Si(111) covered by 1 ML H (one per top Si atom), etch step (*Si)GeCl3 + HF(g) → *SiH + GeCl3F(g) (HF breaking the last Ge-Si back bond), 1.15 nm² supercell by r2SCAN+rVV10 (remark: this method missed its lab check on barriers) -> intrinsic activation energy (relative to the adsorbed reactant) 2.27 eV, transition state energy with respect to the separated reactants 2.00 eV, reverse barrier height referenced to the adsorbed products 2.01 eV
OH-terminated α-cristobalite SiO₂(101) (4.9 single silanols/nm²), etch step (*NH)2(*O)SiF + CH3F(g) → (*NH)(*O)SiF2 + *NH(CH3) (CH3F breaking the Si-N back bond; NH in place of two of the site's O neighbours), 1.63 nm² supercell by r2SCAN+rVV10 (remark: this method missed its lab check on barriers; a lower path may exist) -> intrinsic activation energy (relative to the adsorbed reactant) 3.00 eV, transition state energy with respect to the separated reactants 2.51 eV, activation energy of the reverse reaction, measured from an intermediate 2.71 eV
AlN(101̄0) with NH₂ on every surface Al and H on every surface N, one per atom, reaction N-AlMe(OiPr)* + NH3 → N-Al(NH2)(OiPr)* + CH4 (co-reactant's ligand exchange; following N-H* + AlMe2(OiPr) → N-AlMe(OiPr)* + CH4; the grafted Al is bonded to one N and one NH2 of the surface), 0.93 nm² supercell by rev-vdW-DF2//r2SCAN+rVV10 (remark: r2SCAN+rVV10 missed its lab check on barriers; a lower path may exist) -> activation barrier from the adsorbed state 2.12 eV, ETS relative to separated reactants 1.74 eV, Eb,rev referenced to the adsorbed products 2.34 eV
F/Si₀.₅Ge₀.₅(100)-(2×1) at a coverage of one F on each dimer atom, etch step (*Ge)(*GeF)(*Si)SiF + HF(g) → (*Ge)(*GeF)SiF2 + *SiH (HF breaking the Si-Si back bond), scission of the 2.35 Å bond at the Si center initially coordinated by one F (1.59 Å), one Si (2.35 Å) and two Ge (2.39, 2.47 Å), 1.22 nm² cell by HSE06-D3(BJ)//r2SCAN+rVV10 (remark: r2SCAN+rVV10 missed its lab check on barriers; one random arrangement of the alloy) -> energy barrier from the adsorbed reactants to the transition state 1.75 eV, TS energy relative to isolated reactants 1.28 eV, reverse barrier 1.96 eV
Rh(111) with 1.0 F per nm² on its terrace, etch step *RhF + *F → RhF2(g) (the Rh is an adatom, and takes F from the terrace), 0.99 nm² cell by rev-vdW-DF2//r2SCAN+rVV10 (remark: not checked against measurements; a higher saddle may lie on the way; its electronic state is in doubt; r2SCAN+rVV10's magnetism here may be an artefact) -> activation energy 0.14 eV, reverse barrier height referenced to the adsorbed products 0.38 eV
Ru(0001), with a quarter layer of O in hcp hollows (2×2), reaction Hf(NEtMe)4 → C12H31HfN4* + H* (by C-H scission, on the surface's metal atoms; Hf(NEtMe)4 = tetrakis(ethylmethylamido)hafnium), 1.01 nm² cell by rev-vdW-DF2//r2SCAN+rVV10 (remark: r2SCAN+rVV10 missed its lab check on barriers; crowded by its periodic images) -> Ea from the adsorbed state 0.38 eV, ETS relative to the separated reactants -2.13 eV
bare tungsten(110), reaction Si(nBu)(OH)3 → Si(nBu)(OH)2* + OH* (Si(nBu)(OH)3 = butyltrihydroxysilane), surface cell area 1.13 nm² by rev-vdW-DF2//r2SCAN+rVV10 (remark: r2SCAN+rVV10 missed its lab check on barriers; the adsorbed molecule has a nearly broken bond) -> Ea from the adsorbed state 0.18 eV
clean (100) surface of TiN, reaction MoCl5 → MoCl4* + Cl* at a full inhibitor layer of butylphosphonic acid (bound by BuPO3H2 → PC4H10O3* + ½ H2; 5.6 per nm²), surface cell area 1.78 nm² by rev-vdW-DF2//r2SCAN+rVV10 (remark: not checked against measurements; a surface atom is drawn up, over an unknown barrier; from a constrained structure, not a true saddle; the adsorbed precursor is ionized, so this holds only at about one per cell) -> Ea from the adsorbed state 6.29 eV
Ge(111) with a monolayer of Cl (one on each outermost Ge atom), etch step (*Ge)3GeCl + HF(g) → (*Ge)3GeF + HCl(g) (HF replacing Cl), cell area 1.25 nm² by HSE06-D3(BJ)//r2SCAN+rVV10 with a CCSD(T) cluster correction (remark: r2SCAN+rVV10 missed its lab check on barriers) -> energy barrier from the adsorbed reactants to the transition state 1.51 eV, TS energy relative to isolated reactants 1.40 eV, reverse activation barrier with respect to the adsorbed final state 1.19 eV
bare monoclinic HfO2(-111), etch step CH3Cl(g) → CH3 (on 1 O) + Cl (on 1 Hf) (CH3Cl breaking its C-Cl bond), 1.31 nm² cell by r2SCAN+rVV10 (remark: not checked against measurements) -> intrinsic activation energy (relative to the adsorbed reactant) 1.28 eV, transition state energy with respect to the separated reactants 0.46 eV, reverse barrier 2.39 eV, largest cumulative energy rise between any state and a later one on the reaction pathway 1.28 eV
2×1-reconstructed clean Si(001), reaction SiH4(g) → SiH3* + H* (dissociative adsorption; SiH3 goes to the Si atom and H to the Ga atom) at the two atoms of one dimer (bare Si and bare Ga), 2.36 nm² supercell by RPBE//r2SCAN+rVV10 (remark: r2SCAN+rVV10 missed its lab check on barriers; a lower path may exist) -> activation barrier from the adsorbed state 0.56 eV, ETS relative to separated reactants 0.71 eV, reverse barrier 1.51 eV, max(Ej − Ei) over all states i and later states j of the reaction path 0.71 eV
bare C54-TiSi2(001), reaction MoCp2H2 → C10H11Mo* + H* (by C-H scission, with further changes of bonds; MoCp2H2 = bis(cyclopentadienyl)dihydridomolybdenum), 1.57 nm² cell by rev-vdW-DF2//r2SCAN+rVV10 (remark: r2SCAN+rVV10 missed its lab check on barriers; a higher saddle may lie on the way; the adsorbed molecule has a nearly broken bond; the slab has a lower form) -> Ea from the adsorbed state 0.39 eV
bare platinum(111), reaction Mo(cht)(CO)3 → C10H7MoO3* + H* (by C-H scission; Mo(cht)(CO)3 = tricarbonyl(cycloheptatriene)molybdenum), surface cell area 1.07 nm² by rev-vdW-DF2//r2SCAN+rVV10 (remark: r2SCAN+rVV10 missed its lab check on barriers; a lower, reacted state exists; crowded by its periodic images; its electronic state is in doubt; the adsorbed molecule has a nearly broken bond) -> Ea from the adsorbed state 1.16 eV
β-Si3N4(0001) with 6.0 OH and 6.0 NH per nm², reaction O-H* + Mo(NtBu)2(NMe2)2 → O-Mo(NtBu)2(NMe2)* + HNMe2 (Mo(NtBu)2(NMe2)2 = bis(tert-butylimido)bis(dimethylamido)molybdenum), 1.50 nm² cell by HSE06-D3(BJ)//r2SCAN+rVV10 (remark: r2SCAN+rVV10 missed its lab check on barriers; a lower path may exist; the saddle may be that of another motion; the slab has a lower form) -> Ea from the adsorbed state 0.05 eV, ETS relative to the separated reactants -1.13 eV
wurtzite-structure (B4) CoO(0001) with 5.7 bridging OH per nm², standing in for the native oxide of cobalt, reaction O-H* + SiMe3(NMe2) → O-SiMe3* + HNMe2 (SiMe3(NMe2) = (dimethylamino)trimethylsilane), surface cell area 1.40 nm² by optB88-vdW//r2SCAN+rVV10 (remark: r2SCAN+rVV10 missed its lab check on barriers; a lower path may exist; the saddle may be that of another motion; this method nearly closes the oxide's gap) -> Ea from the adsorbed state 0.74 eV, ETS relative to the separated reactants -0.14 eV
a-SiCN:H with 21 at.% H (modeled as Si₄₆N₃₂C₂₆H₂₈), reaction Si-N + NH3 → Si-NH2 + H-N of one molecule with one Si-N bond, one representative 1.86 Å bond, attacked Si coordinated by 2 N and 2 C, leaving N by 3 Si at 117° and 128° to that bond by r2SCAN+rVV10 (remark: barely checked against measurements; the glass is a bond-switching model; other bonds change too; this glass's gap and easiest reactions may be those of defects; probably about 0.2 eV too low, to judge by coupled cluster on molecules; a higher saddle may lie on the way) -> E_act with respect to the molecule's most favorable state next to the bond 3.14 eV